Simulation summary

Co₂Cr₂NbV₃ (I4mm); PBEsol; magnetization M: 0.21 μB per atom
Br₄MnPb (P2/m); rVV10; magnetization M: 0.83 μB per atom
FeMo₂Ta₃(1 1 0) surface (P4/mmm), film thickness 6.7 Å; HSE06; magnetization M: 0.41 μB per atom
CoIrNiRh(112̄0) surface (R3m), film thickness 7.9 Å; HISS; magnetization M: 1.28 μB per atom
Ba₂CuGe₂O₇ (P4̄2₁m); PBEsol+U; magnetization M: 0.08 μB per atom
Hf3FeRh2 (P4/mmm), (110) surface, 8.8 Å film; PBEsol; magnetization M: 0.00 μB per atom
AsCrSe(0 0 1) surface (P2₁3), film thickness 9.0 Å; HSE06; magnetization M: 1.00 μB per atom
BaCa3Pd, (10-10) film, about 14 Å thick (on the ordered crystal's own axes), with Eu for the outermost Ba; HISS; magnetization M: 0.80 μB per atom
Ni₄Pt₈Ta₃V (I222); HSE06; magnetization M: 0.23 μB per atom
Co₄Ni₃ (Immm); vdW-DF2; magnetization M: 1.17 μB per atom
C₅Ca₄FeMnNi (Cm); r2SCAN; magnetization M: 0.41 μB per atom
Ga₃Ti₅(1 0 1) surface (I4/mcm), film thickness 8.9 Å; HSE06; magnetization M: 0.54 μB per atom
Co₂Mn₄Pd₂Pt (C2/m); TM; magnetization M: 1.91 μB per atom
BaCoNd₂O₅(1 0 0) surface (Immm), film thickness 3.7 Å; PBEsol+U; magnetization M: 1.00 μB per atom
B₂CNi₂Tb(1 0 0) surface (I4/mmm), film thickness 3.5 Å; HSE06; magnetization M: 0.99 μB per atom
Ti6VFe2Pt3N3 (C2/m); PBEsol (remark: doubtful: it relaxed to a cell whose proportions differ from the given one's by over 8%); magnetization M: 0.07 μB per atom
Fe₂Ni₅(112̄0) surface (R3̄m), film thickness 6.1 Å; PBEsol; magnetization M: 1.28 μB per atom
Fe₅O₈, (110)-oriented film, approx. thickness 10 Å, Se instead of the outermost O; r2SCAN; magnetization M: 1.54 μB per atom
Cs2NaTiCl6, (110) film, about 11 Å thick, with I for the outermost Cl; PBEsol; magnetization M: 0.10 μB per atom
Fe₈Si (I4/mmm); vdW-DF-cx; magnetization M: 0.18 μB per atom
Mn₃Ni(1 0 0) surface (I4/mmm), film thickness 3.5 Å; PBEsol+SOC; magnetization M: 3.14 μB per atom
Br₆Li₂Ru (R3̄); r2SCAN+rVV10; magnetization M: 0.22 μB per atom
Co₂Ni₃Pd₃ (P2/m); PBEsol+SOC; magnetization M: 0.82 μB per atom
AgF₆NiRb₂(1 1 0) surface (Fm3̄m), film thickness 8.9 Å; HSE06; magnetization M: 0.10 μB per atom